According to r2SCAN, hexagonal Ti₂Nb₃W₅Si₈N₂₂ (No. 187) has a formation energy from the elements of -1.17 eV per atom.
According to PBEsol, hexagonal Ru₂Ir (No. 194) has a formation energy from the elements of 0.03 eV per atom.
According to r2SCAN+rVV10, triclinic Cd₂ZnBe₇Te₁₀ (No. 1) has a formation energy from the elements of -0.46 eV per atom.
According to r2SCAN+rVV10, trigonal ZnB₄N₄ (No. 164) has a formation energy from the elements of -1.21 eV per atom.
At the vdW-DF-cx level, trigonal Na₄Ca₂LaN₂ (No. 164) shows a formation energy from the elements of -0.61 eV per atom.
In the lab, AgP3 (phase not stated) shows a formation enthalpy of -16.6 kcal/mol (298 K). According to r2SCAN, AgP3 (I-42d) has a formation energy from the elements of 0.08 eV per atom.
According to PBEsol, rhombohedral ordered Zr₀.₅Ti₀.₅N (No. 166) has a formation energy from the elements of -1.88 eV per atom.
At the r2SCAN+rVV10 level, orthorhombic Zn₂InPS₂ (No. 44) shows a formation energy from the elements of -0.71 eV per atom.
In the lab, PdS2 (Pbca) shows a formation enthalpy of -19.4 kcal/mol (298 K). According to r2SCAN+rVV10, monoclinic palladium disulfide (PdS₂) (No. 14) has a formation energy from the elements of -0.34 eV per atom.
According to r2SCAN, Zr5NbN6 (C2/m) (no spin) has a formation energy from the elements of -1.81 eV per atom.
At the r2SCAN level, KInGe3Si2 (Cmc21) shows a formation energy from the elements of -0.06 eV per atom.
At the r2SCAN level, rhombohedral Ni₄SiTe₂ (No. 166) shows a formation energy from the elements of -0.29 eV per atom.
According to r2SCAN, orthorhombic K₂BiVO₆ (No. 62) has a formation energy from the elements of -1.91 eV per atom.
According to r2SCAN, monoclinic Ca₂LaTaO₆ (No. 4) has a formation energy from the elements of -3.45 eV per atom.
At the r2SCAN level, triclinic Sr₄LaPt₂ (No. 2) (NM calculation) shows a formation energy from the elements of -0.68 eV per atom.
At the r2SCAN level, tetragonal NaZn₉Si₂ (No. 141) shows a formation energy from the elements of 0.06 eV per atom.
At the PBEsol level, monoclinic Li₄C₄As (No. 11) shows a formation energy from the elements of -0.28 eV per atom.
According to r2SCAN, orthorhombic Zn₁₅In₂P₁₂ (No. 22) has a formation energy from the elements of -0.27 eV per atom.
At the r2SCAN level, triclinic Ba₃NbO₆ (No. 1) shows a formation energy from the elements of -2.86 eV per atom.
At the r2SCAN level, CaPr2YZn2 (P4/mmm) shows a formation energy from the elements of -0.22 eV per atom.
According to r2SCAN+rVV10, orthorhombic BaAg₂SnTe₄ (No. 23) has a formation energy from the elements of -0.63 eV per atom.
According to r2SCAN+rVV10, tetragonal LiBaN (No. 129) has a formation energy from the elements of -0.42 eV per atom.
According to r2SCAN, TlAgGeTe3 (Cc) has a formation energy from the elements of -0.11 eV per atom.
According to r2SCAN+rVV10, K3NaMg2Si2O8 (C2) has a formation energy from the elements of -2.69 eV per atom.